First-principles data

transition-state theory on optB88-vdW//r²SCAN+rVV10 (no better than guessing on published processes) run on adsorbate-free TiN(100) paired with non-crystalline SiO2 bearing 4.1 OH per square nanometre, initial uptake of (2,4-dimethylpentadienyl)(ethylcyclopentadienyl)ruthenium after the inhibitor ethanol (100 Pa; a full layer wherever it stays), partial pressure of the precursor: 10 Pa (remark: r2SCAN+rVV10 missed its lab check on sticking probabilities; first steps on ideal surfaces, not a film's selectivity; one patch of a glass that a learned potential made; the slab has a lower form; this approach missed its lab check on selectivity; uptake on SiO2 is rough; uptake on TiN(100) is rough) finished: base-10 logarithm of the TiN(100)-to-SiO2 uptake rate ratio at 250 °C = -56.3, base-10 logarithm of the TiN(100)-to-SiO2 uptake rate ratio at 350 °C = -48.2